hybrid DFT (HSE06) predicts that the point defect Sn_Se in Zn7MgSe8 in F-43m (ordered alloy, 16e, Zn×4 at 2.47 Å on average) (remark: a charge may not be stable; the host's gap may be too narrow) has a transition level above valence band (-1/-2) of 2.43 eV and a transition level below conduction band (-1/-2) of 0.06 eV.

r²SCAN with HSE06 band edges gives the point defect Ag_Zr in TiZrPb2O6 in R3m (remark: less sure for a partly filled d or f shell; the host's gap is unsure) a transition level above valence band (-2/-3) of 1.24 eV and a transition level below conduction band (-2/-3) of 2.64 eV.